Calculated properties

We ran ωB97X-D3(BJ) on the gas-phase oxidative addition RhCp + PH3 → RhH(PH2)Cp and found that its transition-state entropy at 298 K and 1 bar (relative to the separated reactants, triplet path, step 2 of 2) is -136.9 J/(mol K) and its zero-point contribution to the transition-state enthalpy (relative to the separated reactants, triplet path, step 2 of 2) is 2.1 kJ/mol.
When the gas-phase ligand exchange MoCp2Cl2 + AlH3 → MoHCpCl2 + AlH2Cp is calculated with ωB97X-D3(BJ), the transition-state entropy at 298 K and 1 bar (relative to the separated reactants, singlet path, step 2 of 2) is -165.9 J/(mol K) and the zero-point contribution to the transition-state enthalpy (relative to the separated reactants, singlet path, step 2 of 2) is 13.3 kJ/mol.
We ran ωB97X-D3(BJ) on the metathesis reaction TiBr4 + Ga(CH3)3 → Ti(CH3)Br3 + Ga(CH3)2Br in the gas phase and found that its transition-state entropy at 298 K and 1 bar (relative to the separated reactants, singlet path, step 1 of 2) is -199.8 J/(mol K) and its zero-point contribution to the transition-state enthalpy (relative to the separated reactants, singlet path, step 1 of 2) is 8.9 kJ/mol.
We ran ωB97X-D3(BJ) on the gas-phase silylation IrCl(CO)3 + Si2Cl6 → Ir(SiCl3)(CO)3 + SiCl4 and found that its transition-state entropy at 298 K and 1 bar (relative to the separated reactants, singlet path, step 1 of 2) is -202.4 J/(mol K) and its zero-point contribution to the transition-state enthalpy (relative to the separated reactants, singlet path, step 1 of 2) is 2.5 kJ/mol.
When the gas-phase protolysis Ru(C2H5)Cp(CO)2 + CH3OH → Ru(CH3O)Cp(CO)2 + C2H6 is calculated with ωB97X-D3(BJ), the transition-state entropy at 298 K and 1 bar (relative to the separated reactants, singlet path, step 1 of 2) is -177.9 J/(mol K) and the zero-point contribution to the transition-state enthalpy (relative to the separated reactants, singlet path, step 1 of 2) is -8.4 kJ/mol.
When the gas-phase oxidative addition Pt(acac)2 + CH4 → PtH(acac)2(CH3) (acac: acetylacetonate) is calculated with ωB97X-D3(BJ), the transition-state entropy at 298 K and 1 bar (relative to the separated reactants, singlet path, step 2 of 2) is -110.8 J/(mol K) and the zero-point contribution to the transition-state enthalpy (relative to the separated reactants, singlet path, step 2 of 2) is -4.7 kJ/mol.
When the homogeneous gas-phase protolytic reaction between Nb(OH)3Cl2 and H2O producing Nb(OH)4Cl and HCl is calculated with ωB97X-D3(BJ), the transition-state entropy at 298 K and 1 bar (relative to the separated reactants, singlet path, step 1 of 2) is -158.7 J/(mol K) and the zero-point contribution to the transition-state enthalpy (relative to the separated reactants, singlet path, step 1 of 2) is 5.7 kJ/mol.
We ran ωB97X-D3(BJ) on the gas-phase ligand exchange SiCl(CH3)3 + SiCl(CH3)3 → SiCl2(CH3)2 + Si(CH3)4 and found that its transition-state entropy at 298 K and 1 bar (relative to the separated reactants, singlet path, step 1 of 2) is -175.9 J/(mol K) and its zero-point contribution to the transition-state enthalpy (relative to the separated reactants, singlet path, step 1 of 2) is 3.1 kJ/mol.
When gas-phase ligand exchange between WCl6 and Al(N(CH3)2)3 to form W(N(CH3)2)Cl5 and Al(N(CH3)2)2Cl is calculated with ωB97X-D3(BJ), the transition-state entropy at 298 K and 1 bar (relative to the separated reactants, singlet path, step 2 of 2) is -210.2 J/(mol K) and the zero-point contribution to the transition-state enthalpy (relative to the separated reactants, singlet path, step 2 of 2) is 11.8 kJ/mol.
We ran ωB97X-D3(BJ) on the Pt(CH2CHCH2)(N(CH3)2) + SiH3CH2CHCH2 product channel of the gas-phase Pt(CH2CHCH2)2 + SiH3N(CH3)2 reaction and found that its transition-state entropy at 298 K and 1 bar (relative to the separated reactants, singlet path, step 2 of 2) is -164.1 J/(mol K) and its zero-point contribution to the transition-state enthalpy (relative to the separated reactants, singlet path, step 2 of 2) is 1.5 kJ/mol.
We ran ωB97X-D3(BJ) on the gas-phase oxidative addition Ru(acac)2(CO) + N2H4 → Ru(acac)2(NH2)2(CO) (acac: acetylacetonate) (remark: spin-contaminated) and found that its transition-state entropy at 298 K and 1 bar (relative to the separated reactants, singlet path, step 1 of 2) is -172.1 J/(mol K) and its zero-point contribution to the transition-state enthalpy (relative to the separated reactants, singlet path, step 1 of 2) is 5.1 kJ/mol.